Computed values

C15H19NO3S in P-1 | r2SCAN+rVV10 | conduction-band density-of-states effective mass 6.5 m_0 | effective density of states in the conduction band at 300 K 4.2e+20 per cm³ | ΔE to next CB 0.00 eV | mh 8.9 m_0 | mdh* 7.8 m_0 | effective density of states in the valence band at 300 K 5.5e+20 per cm³